DFT results

Formula  Symmetry  Method  Formation enthalpy [eV atom⁻¹]
Ag2CdSiTe4  I-42m  r2SCAN meta-GGA  -0.22